We ran harmonic transition-state theory on r2SCAN+rVV10//rev-vdW-DF2 on CCHCHCHCHC(ads) → CCHCHCCHC(ads) + H(ads) on the Ru(10-11) surface (remark: the same calculation in rev-vdW-DF2 missed its lab check on barriers) and found that its log10 of the forward rate constant in s⁻¹ (200 °C) is 11.4, its log10 of the forward rate constant in s⁻¹ (300 °C) is 11.7, its log10 of the forward rate constant in s⁻¹ (400 °C) is 12.0 and its log10 of the backward rate constant in s⁻¹ (300 °C, per site at unit coverages) is 6.2.

When the reaction cyclo[C(CCH)CHCHCHCHCH]* → cyclo[C(CCH)CCHCHCHCH]* + H* on Mo(110) precovered with 10.7 O per nm² (1.12 nm² of surface per periodic cell) is calculated with harmonic transition-state theory on r2SCAN+rVV10//rev-vdW-DF2 (remark: the same calculation in rev-vdW-DF2 missed its lab check on clean surfaces' barriers; the layer rearranges into a higher form than its reference, and a lower one may exist; the layer has a lower arrangement that the search missed), the log10 of the forward rate constant in s⁻¹ (200 °C) is -0.8, the log10 of the forward rate constant in s⁻¹ (300 °C) is 1.6 and the log10 of the forward rate constant in s⁻¹ (400 °C) is 3.3.

We ran harmonic transition-state theory on rev-vdW-DF2 on the reaction NiI* → Ni* + I* on Al/Ni-terminated NiAl(110) (remark: this method missed its lab check on barriers) and found that its log10 of the forward rate constant in s⁻¹ (200 °C) is 8.1, its log10 of the forward rate constant in s⁻¹ (300 °C) is 8.8, its log10 of the forward rate constant in s⁻¹ (400 °C) is 9.4 and its log10 of the backward rate constant in s⁻¹ (300 °C, per site at unit coverages) is 10.2.

When the reaction Ir(MeCp)(chd)* → Ir(cyclo[CH2CHCHCHCHCH])(MeCp)* + H* on Ir(111) precovered with 5.0 O per nm² (1.61 nm² cell, chd: 1,3-cyclohexadiene) is calculated with harmonic transition-state theory on optB88-vdW//rev-vdW-DF2 (remark: the same calculation in rev-vdW-DF2 missed its lab check on clean surfaces' barriers; may be too fast, as any rise to the separated fragments isn't counted), the log10 of the forward rate constant in s⁻¹ (200 °C) is 9.8, the log10 of the forward rate constant in s⁻¹ (300 °C) is 10.4 and the log10 of the forward rate constant in s⁻¹ (400 °C) is 10.9.